crystal  case  theory  remark  result
reaction Ir(EtCp)(CO)2* → Ir(CO)2* + (EtCp)* on Ir(111) precovered with 7.4 O per nm²  simulation cell of 1.61 nm² in the surface plane  RPBE//rev-vdW-DF2  -  transition-state energy relative to the gas-phase reactant 1.18 eV; transition-state energy relative to that on the clean surface, both referenced to the gas phase 1.97 eV
the reaction HCOOH* → HCOO* + H* on Mo(321) precovered with 1.2 C6H6 per nm²  1.67 nm² cell  RPBE//rev-vdW-DF2  any barrier to entering the layer is left out  transition-state energy relative to the gas-phase reactant -0.16 eV
conversion of Ru(acac)2(CO)2* to co-adsorbed Ru(acac)(CO)2* and acac* on Ru(10-15) covered beforehand with 10.6 B per nm²  1.69 nm² cell, acac: acetylacetonate  rev-vdW-DF2  this method missed its lab check on clean surfaces' barriers; the barrier may be too high, as the path starts above the reactants' lowest state; the surface itself rearranges; the search may have missed a lower arrangement of the layer; DFT didn't follow the whole path  transition-state energy relative to the gas-phase reactant -2.26 eV